Computed values

C22H12O2 (space group P1, triclinic)
functional: rVV10
mean electron effective mass: 1.59 m_e

wurtzite-stannite Ag2HgSnSe4, +3% uniaxial strain along [010]
functional: SOGGA
energy relative to the unstrained cell: 2.746 meV/atom
uniaxial stress, positive in tension: 1.122 GPa

ordered Cd0.25Hg0.5Zn0.25Te (space group I-4, tetragonal)
functional: r2SCAN meta-GGA
mean electron effective mass: 0.03 m_e

Pd6TlSb (space group P4/mmm, tetragonal)
functional: DFT (PBEsol)
density of states within about 0.2 eV of the Fermi level: 0.349 states/eV per atom

MgCN2 (space group R-3m, rhombohedral), -3% uniaxial strain along [0001], other dimensions held
functional: TM
mean electron effective mass: 0.97 m_e

Ir3P2 (space group P-4m2)
functional: r2SCAN+rVV10
volume: 14.3 Å³/atom

Cr6RuPd (space group Pm-3, cubic)
functional: DFT (PBEsol)
density of states within about 0.2 eV of the Fermi level: 1.349 states/eV per atom

Co3AgCu4 (space group Cm, monoclinic)
functional: PET-OMat-S (machine-learned potential)
lowest optical phonon at the zone centre (negative if imaginary): 63.58 cm⁻¹

VSiSe (space group P4/nmm, tetragonal)
functional: mBEEF
remark: doubtful: it includes the strain energy of another functional's geometry
formation energy: -0.40 eV/atom

Ga2AlB2N5 (space group R3m, rhombohedral), at 3 GPa
functional: r2SCAN meta-GGA
mean electron effective mass: 0.42 m_e

Ag2CuPS4 (space group I-42m)
functional: rVV10+U
mean electron effective mass: 0.18 m_e

GeSi5 (space group P2/c), +3% biaxial strain in the (001) plane
functional: DFT-LDA
energy relative to the unstrained cell: 17.51 meV/atom
mean in-plane stress, positive in tension: 4.430 GPa

CoRh4 (space group I4/m), on the lattice of IrRh4
functional: PBEsol+SOC
net magnetic moment: 0.46 μB/atom

YPd2Ge2 (space group I4/mmm, tetragonal)
functional: LAK
density of states within about 0.2 eV of the Fermi level: 0.506 states/eV per atom

ordered NbCo2Al0.5Ga0.5 (space group P4/mmm, tetragonal), P4/mmm order with 67% unlike pairs
functional: r2SCAN meta-GGA
lattice constant a: 4.194 Å
lattice constant c: 5.985 Å
density: 8.176 g/cm³
mean distance to the nearest neighbour: 2.572 Å

As4SO7 (space group P-1), at 1.5 GPa
functional: r2SCAN+D3(BJ)
calculated band gap: 3.10 eV